Simulation summary

crystal & symmetry & system & method & remark & result & expt. \\
\hline
magnesium zinc oxide (MgZn2O3) & #44 & - & SevenNet-l3i5+D3(BJ) (machine-learned potential) & - & volume 12.1 Å³/atom & - \\
(010)-oriented NaLiSb2Se4 surface & #8 & 11.5 Å slab & SCAN & doubtful: it includes the strain energy of another functional's geometry & surface energy 0.18 J/m2 & - \\
CaB6 (calcium hexaboride) & #221 & (110)-oriented surface, 11.7 Å slab & r²SCAN & - & work function 5.16 eV & CaB6 (Pm-3m): work function = 2.9 eV (thermionic emission) \\
Pd2TeS3 & - & 2D sheet & HSE & doubtful: the step to a band edge, which was taken from another method's bands, may not hold here & ionization energy 5.79 eV & - \\
PtHgSn intermetallic & #216 & (110)-oriented surface, 6.8 Å slab & PET-OMat-S (machine-learned potential) & - & surface energy 0.61 J/m2 & - \\
AlN (aluminum nitride) & #216 & (110)-oriented surface, 4.7 Å slab & HSE & - & electron affinity 3.23 eV & AlN (phase not stated): electron affinity = 1.9 eV (clean surface, approximate) \\
Li2Ga2SO3 & #7 & - & SevenNet-0 (machine-learned potential) & - & bulk modulus 58 GPa & - \\
hafnium zirconium nitride (HfZrN2) & #187 & P_N center, on 1 of 18 sublattice sites & SevenNet-0 (machine-learned potential) & - & substitution energy 2.86 eV & - \\
GeSi5N8 & #166 & Al_Ge center, on 1 of 4 sublattice sites & GGA-PBE & - & lattice constant a 5.564 Å; lattice constant c 13.64 Å; mean distance from the doped site to its 6 nearest neighbours 1.965 Å; change in volume per atom -0.267 % & - \\
Ti4Nb3Al9 & P4/mmm & Mn substituting for Ti (site 2 of 3), 1 in 8 & GGA-PBEsol & - & density of states within about 0.4 eV of the Fermi level 0.620 states/eV per atom; spin polarisation near the Fermi level -3.91 %; net spin moment of the cell 2.029 μB; largest spin moment on one atom 2.515 μB & - \\
cadmium mercury zinc selenide (CdHg2Zn3Se6) & #8 & - & GGA-PBE & - & lattice constant a 7.319 Å; lattice constant b 12.68 Å; lattice constant c 7.375 Å; β of the conventional cell 109.3 ° & - \\
(110)-oriented TiTaGe2Si2 surface & #22 & 6.3 Å slab & r²SCAN & doubtful: it includes the strain energy of another functional's geometry & surface energy 1.74 J/m2 & - \\
manganese cobalt nickel phosphide (Mn2CoNiP2) & #11 & (010)-oriented surface, 5.1 Å slab & revPBE & - & net magnetic moment 1.05 μB/atom & - \\
Al6As2PSb3 & #8 & - & optB88-vdW & - & volume 26.3 Å³/atom & - \\
potassium copper sulfide (KCu4S3) & #123 & neutral V_Cu center, supercell size: 32 atoms & GGA-PBEsol & - & mean outward shift of the defect site's first shell of neighbours -0.067 Å; largest shift of a host atom 0.149 Å & - \\
(001)-oriented MnP-type nickel monosilicide surface & #62 & 11.2 Å slab & DFT-LDA & doubtful: it includes the strain energy of another functional's geometry & surface energy 2.16 J/m2 & - \\